Calculated properties

1. H interstitial in amorphous In-Sn-Zn-O (In:Sn:Zn = 3:1:2), sample #3 (145 atoms), Fermi level at the CBM, relative to ½H2: HSE06 (relaxed in HSE06) (remark: a learned potential made the glass; not checked against measurements) formation energy of the most favorable site in the +1 charge state -1.29 eV, minimum formation energy across sites in the -1 charge state, excluding non-hydride configurations at -1 1.16 eV, formation energy of the charge -1 defect at its most stable site as an OH group with two electrons trapped alongside 0.16 eV
2. amorphous indium silicon oxide (In:Si = 5:1 in atomic ratio) with interstitial hydrogen, sample #3 (155 atoms), Fermi level at the CBM, relative to ½H2: HSE (remark: a learned potential made the glass; not checked against measurements; includes a lasting rearrangement of the glass) formation energy of the charge -1 defect at its most stable site as an OH group with two electrons trapped alongside -0.54 eV